DFT results

formula & space group & measured & theory & result \\
\hline
KMoO₃(OH) & P2₁/c & KMoO3(OH) (triclinic, P-1): density 3.24 g/cm³ (single crystal, directly measured density) & r2SCAN & mass density 3.05 g/cm^3; E_coh per atom 4.82 eV atom⁻¹ \\
ZrIr & Cmcm & - & r2SCAN & mass density 12.86 g/cm^3; E_compound − E_competing phases -124 meV per atom; E_coh per atom 7.38 eV atom⁻¹; electronic density of states at the Fermi level N(EF) 0.33 per eV per atom \\
MgIrSn & Fddd & - & r2SCAN & mass density 9.54 g/cm^3; E_compound − E_competing phases 51 meV per atom; E_coh per atom 4.39 eV atom⁻¹; electronic density of states at the Fermi level N(EF) 0.31 per eV per atom \\
AcRhSi₃ & Cmcm & - & r2SCAN & mass density 7.24 g/cm^3; E_coh per atom 5.35 eV atom⁻¹; electronic density of states at the Fermi level N(EF) 0.33 per eV per atom \\
Rb₃Sc₃Te₂Se₄ & P3̄m1 & - & r2SCAN+rVV10 & mass density 4.55 g/cm^3; E_compound − E_competing phases 18 meV per atom; E_coh per atom 4.28 eV atom⁻¹ \\
BiScS3 & Fddd & - & r2SCAN+rVV10 & mass density 4.63 g/cm^3; E_compound − E_competing phases 35 meV per atom; E_coh per atom 4.50 eV atom⁻¹ \\
NaMgAs & P4/nmm & - & r2SCAN & mass density 2.96 g/cm^3; E_compound − E_competing phases -96 meV per atom; E_coh per atom 2.68 eV atom⁻¹ \\
Ca4InO & Cmcm & - & rev-vdW-DF2 & mass density 3.21 g/cm^3; E_compound − E_competing phases 72 meV per atom; electronic density of states at the Fermi level N(EF) 0.59 per eV per atom \\
BaSc15Te16 & P-3m1 & - & r2SCAN+rVV10 & mass density 5.60 g/cm^3; E_compound − E_competing phases 59 meV per atom; E_coh per atom 4.62 eV atom⁻¹; electronic density of states at the Fermi level N(EF) 0.66 per eV per atom \\
SrCa(O₂)(OH)₂ & P2₁/m & - & r2SCAN & mass density 3.17 g/cm^3; E_compound − E_competing phases 25 meV per atom; E_coh per atom 4.51 eV atom⁻¹ \\
CsLaV₂O₇ & P6₃/mmc & - & r2SCAN & mass density 3.32 g/cm^3; E_compound − E_competing phases 64 meV per atom; E_coh per atom 5.97 eV atom⁻¹ \\
AgRhS₂ & P6₃/mmc & - & r2SCAN+rVV10 & mass density 5.99 g/cm^3; E_compound − E_competing phases -4 meV per atom; E_coh per atom 4.24 eV atom⁻¹ \\